{"compound": "gas-phase reaction Si(CH3)3(OCH3) + SiCl(OSiH3)3 → SiCl(CH3)3 + Si(OCH3)(OSiH3)3", "system": "second reactant: a molecular model of a chloride; surface modeled: silica", "method": "r²SCAN-D4//ωB97X-D3(BJ)", "remark": "not checked against measurements; part of the path wasn't followed, so the barrier may be higher; a lower saddle may exist", "ΔH‡(298 K) relative to separated reactants on the singlet surface [kJ/mol]": 100.2}